rhombohedral potassium metaniobate in R3m / r²SCAN / electron effective mass m*: 0.79 mₑ
C4H5N3O2 in P1, pressurized to 2 GPa / r2SCAN+D3(BJ) (remark: doubtful: it relaxed to a cell whose proportions differ from the given one's by over 8%) / electron effective mass m*: 2.86 mₑ
K2CdSnBr6 in R3 / HLE16 / electron effective mass m*: 0.45 mₑ
KNaSr2Cl6 in R3, -2.4% biaxial (10-10) strain at constant perpendicular cell length / DFT-LDA / electron effective mass m*: 0.41 mₑ